Simulation summary

film of PtSb(10-10) on KN₃(112)
functional: r2SCAN+rVV10
remark: this method failed a lab check: work of separation
work of separation: 0.28 J/m²

film of Rh(110) on NaInS₂(10-14)
functional: r2SCAN+rVV10
remark: this method failed a lab check: work of separation
work of separation: 2.18 J/m²

amorphous B0.9Si0.1O1.55 on GaN
functional: dielectric-dependent PBE0
remark: a learned potential made the glass
theoretical insulator gap: 10.652 eV

film of TaB₂(0001) on hexagonal GaN(10-10)
functional: r2SCAN+rVV10
remark: this method failed a lab check: work of separation
work of separation: 3.87 J/m²

In₀.₁₂₅Al₀.₈₇₅As₀.₃₁₂₅P₀.₆₈₇₅/GaAs, strained to GaAs (001)
functional: HSE06 with spin–orbit coupling
electron barrier from the first layer into the second: 0.091 eV
hole barrier from the first layer into the second: -0.745 eV
theoretical first layer's gap: 1.959 eV
theoretical second layer's gap: 1.304 eV

Si/SiGe (Ge fraction 0.3125), strained to Si (110)
functional: HSE06 with spin–orbit coupling
electron barrier from the first layer into the second: 0.066 eV
hole barrier from the first layer into the second: -0.341 eV
theoretical first layer's gap: 1.123 eV
theoretical second layer's gap: 0.848 eV

TiAl₃(101) on NbO₂(101)
functional: r2SCAN+rVV10 with HSE06 band edges
remark: this method failed a lab check: a barrier's change between two metals on one substrate
electron barrier: 0.43 eV
hole barrier: 1.09 eV

O-terminated diamond(110)–Ru interface
functional: r2SCAN with HSE06 band edges
remark: this method failed its lab check
electron barrier: 3.51 eV
hole barrier: 1.78 eV

Ga_Ge at the NiGe(010)/Ge(001) interface, 0.78×10¹⁴ per cm²
functional: r²SCAN
remark: an idealized interface; this method failed its lab check
segregation energy (from the interior of Ge): -0.49 eV
segregation energy (from the interior of NiGe): -0.10 eV

I4/mmm HfH2(101) on I4/mcm SrS2(112)
functional: r2SCAN+rVV10
remark: this method failed a lab check: work of separation
work of separation: 1.37 J/m²

V₂O₅(001)/ZnSnSb₂(101)
functional: r2SCAN+rVV10 with HSE06 band edges
valence offset (film less substrate): -2.71 eV
conduction offset (film less substrate): -0.24 eV

R-3m AgInO2(01-12) on Fd-3m Si(110)
functional: r2SCAN+rVV10
work of separation: 2.16 J/m²
shortest distance across: 1.64 Å
interface dipole: -0.39 eV